Simulation summary

r2SCAN ΔSCF predicts that a Ga atom (neighbours O at 1.94, 1.95, 1.98, 1.98 and 1.99 Å; H at 1.83 Å; nearest metal In at 2.86 Å; 1.83 Å from the defect) at an O vacancy holding one H (charge +1; as H on metal; the missing O was bonded to 2 In and 1 Ga; nearest metals In at 1.9 Å, Ga at 2.0 Å, In at 2.5 Å, In at 3.4 Å and In at 3.4 Å) in non-crystalline In-Ga oxide of metal composition In:Ga = 2:1 (remark: not checked against measurements; a learned potential made the glass; without the cell's charged background, about 0.2 eV higher per unit of positive charge) has a Ga 2p binding energy relative to the average for gallium in the defect-free film of -0.31 eV.